Formula & Symmetry & System & Theory & Remark & Substitutional energy [eV] \\
\hline
TiHf$_{2}$TaSe$_{8}$ & P2/m, no. 10 & Sb-for-Se substitution ($\mathrm{Sb_{Se}}$) (site 2 of 4), substitution level 1/16 & rVV10 & - & 1.53 \\
full-Heusler Co$_{2}$FeAl & - & In-for-Fe substitution ($\mathrm{In_{Fe}}$), substitution level 1/8 & HSE06 & doubtful: it includes the strain energy of another functional's geometry & 2.13 \\
Mg$_{9}$Si$_{5}$ & P6$_{3}$/m, no. 176 & Co-for-Mg substitution ($\mathrm{Co_{Mg}}$) (4-fold site), substitution level 1/18 & HSE06 & doubtful: it includes the strain energy of another functional's geometry & 1.68 \\
LaPtPdGa$_{2}$ & Cmme, no. 67 & Au-for-Pt substitution ($\mathrm{Au_{Pt}}$), substitution level 1/6 & r2SCAN & - & 0.88 \\
Zn$_{2}$Ga & I4/mmm, no. 139 & Ge-for-Ga substitution ($\mathrm{Ge_{Ga}}$), substitution level 1/9 & SevenNet-l3i5 (machine-learned potential) & doubtful: the cells may differ in a second way, such as a distortion that only some of them made, so their differences needn't come from the stated change & 0.30 \\
TaOCl$_{2}$Br & C2/m, no. 12 & S-for-Cl substitution ($\mathrm{S_{Cl}}$) (2-fold site), substitution level 1/12 & r2SCAN+D3(BJ) & - & 2.37 \\
NiBiTe & P3m1, no. 156 & Sb-for-Bi substitution ($\mathrm{Sb_{Bi}}$), substitution level 1/9 & r2SCAN+SOC & doubtful: it includes the strain energy of another functional's geometry & -0.11 \\
RbLiMoO$_{4}$ (lithium rubidium molybdate) & Cc, no. 9 & Pb-for-Li substitution ($\mathrm{Pb_{Li}}$), substitution level 1/4 & HSE06 & - & 4.39 \\
TaAlB & C2/c & C substituting for B, 1 in 10 & HSE06 & doubtful: it includes the strain energy of another functional's geometry & 1.94 \\
Zr$_{3}$Mo$_{3}$N$_{4}$ & R32, no. 155 & Ta-for-Zr substitution ($\mathrm{Ta_{Zr}}$), substitution level 1/12 & HSE06 & - & 0.97 \\
rock-salt gallium(II) telluride & Fm$\bar{3}$m, no. 225 & Pb-for-Ga substitution ($\mathrm{Pb_{Ga}}$), substitution level 1/27 & PBEsol & - & 0.25 \\
CoTeS & - & Se-for-S substitution ($\mathrm{Se_{S}}$) in a sheet, substitution level 1/12 & r2SCAN & - & 0.07 \\
perovskite calcium tin oxide & - & Se-for-O substitution ($\mathrm{Se_{O}}$) (next to 2 Ca and 2 Sn), substitution level 1/24 & MS1 & doubtful: it includes the strain energy of another functional's geometry & 4.91 \\
ZrSn$_{3}$Se$_{8}$ & P$\bar{1}$, no. 2 & S-for-Se substitution ($\mathrm{S_{Se}}$) (site 1 of 4), substitution level 1/16 & HSE06 & doubtful: it includes the strain energy of another functional's geometry & -0.07 \\
Ag3Al & C2/m & Pb substituting for Al, 1 in 8 & PBEsol & - & 1.03 \\
V$_{7}$Ge & Pm$\bar{3}$, no. 200 & Al-for-Ge substitution ($\mathrm{Al_{Ge}}$), substitution level 1/4 & MS0 & doubtful: it includes the strain energy of another functional's geometry & 1.07 \\